Computed values

crystal; space group; case; functional; remark; density of states at the Fermi level [states/(eV atom)]
structurally amorphous Ru24W36N40; -; generated by melt quenching; LDA on PBEsol geometries; a learned potential made the glass; 0.48
RuAl; Pm-3m; randomly placed P atoms on Al sites, 11.8 per 100 lattice sites, or 24% of the Al sites; LDA on PBEsol geometries; -; 0.49
rhodium; Fm-3m; random substitution of rhodium by bromine, concentration of 2.9 per 100 host sites; r²SCAN on PBEsol geometries; -; 1.2
amorphous Ni36Al24C40; -; melt-quenched; r²SCAN on PBEsol geometries; "some light atoms bonded to each other; not fully relaxed; a learned potential made the glass"; 0.29